First-principles data

At the r2SCAN+U+rVV10 shifted to the HSE06 gap level, RbMnVI6 (space group C2) shows a refractive index (589 nm, nearly ⊥ bc plane) of 1.99, a refractive index at 589 nm at 7° to the c axis of 2.12 and an index of refraction for b-polarized light (589 nm) of 2.19.

According to r2SCAN+rVV10 shifted to the HSE06 gap, Cs$_3$Al$_2$Bi$_3$ (space group P2$_1$/m) has a refractive index at 589 nm at 15° to the c axis of 3.51, a refractive index for 589 nm light polarised at an angle of 34° to the a-axis of 3.71 and an index of refraction for b-polarized light (589 nm) of 4.18.

At the r2SCAN shifted to the HSE06 gap level, CeLi2SSe2 (space group #65) shows a refractive index n along [100] at λ = 589 nm of 2.34, an index of refraction for b-polarized light (589 nm) of 3.48 and a c-axis refractive index at 589 nm of 3.48.

At the r2SCAN shifted to the HSE06 gap level, Pb$_2$PuO$_5$ (space group C2/m) shows a refractive index at 589 nm at 27° to the c axis of 2.28, an index of refraction for b-polarized light (589 nm) of 2.39 and a refractive index for 589 nm light polarised at an angle of 54° to the a-axis of 2.52.

At the r2SCAN shifted to the HSE06 gap level, ussingite (Na$_2$AlSi$_3$O$_8$(OH)) shows a refractive index for 589 nm light polarised at an angle of 40° to the a-axis of 1.51, a refractive index at 589 nm at 48° to the c axis of 1.51 and a 589 nm refractive index along an indicatrix axis inclined at 38° to b of 1.54.

At the r2SCAN shifted to the HSE06 gap level, IO8P2U (space group #12) shows a refractive index at 589 nm at 34° to the c axis of 1.80, an index of refraction for b-polarized light (589 nm) of 1.84 and a refractive index for 589 nm light polarised at an angle of 49° to the a-axis of 2.12.

At the r2SCAN shifted to the HSE06 gap level, KCu7CdO2(SeO3)2Cl9 (space group C2/m) shows an index of refraction for b-polarized light (589 nm) of 2.01, a refractive index for 589 nm light polarised at an angle of 8° to the a-axis of 2.01 and a refractive index (589 nm, nearly ⊥ ab plane) of 2.05.

According to r2SCAN+rVV10 shifted to the HSE06 gap, Ca$_5$Po$_4$Se (space group Immm) has a refractive index n along [100] at λ = 589 nm of 2.77, an index of refraction for b-polarized light (589 nm) of 2.76 and a c-axis refractive index at 589 nm of 2.77.

At the r2SCAN shifted to the HSE06 gap level, SrScPuO$_6$ (space group P-31c) shows a refractive index at 589 nm (E ⊥ c) of 2.26 and a c-axis refractive index at 589 nm of 2.05.

At the r2SCAN+U shifted to the HSE06 gap level, KMn$_3$FeO$_8$ (space group Cm) shows a c-axis refractive index at 589 nm of 2.49, an index of refraction for 589 nm light polarized perpendicular to the bc-plane of 2.57 and an index of refraction for b-polarized light (589 nm) of 2.67.

According to r2SCAN shifted to the HSE06 gap, KIn$_5$S$_8$ (space group C2/m) has a refractive index at 589 nm at 48° to the c axis of 2.65, an index of refraction for b-polarized light (589 nm) of 2.66 and a refractive index for 589 nm light polarised at an angle of 35° to the a-axis of 2.72.

According to r2SCAN+rVV10 shifted to the HSE06 gap, C$_6$H$_6$N$_4$ (space group P2$_1$/c) has a refractive index at 589 nm at 21° to the c axis of 1.52, an index of refraction for b-polarized light (589 nm) of 1.94 and a refractive index for 589 nm light polarised at an angle of 42° to the a-axis of 2.00.